With HSE06-D3(BJ) on r2SCAN+rVV10 geometries, we obtain for one CO2 molecule on free-standing monolayer h-BN with a ten-atom hole (two fused rings) whose 8 rim atoms each carry one H (at the top of the barrier to passing through, sides of the relaxed defect inequivalent, one called upper) a computed Γ-point band gap (94-atom sheet supercell) of 5.61 eV.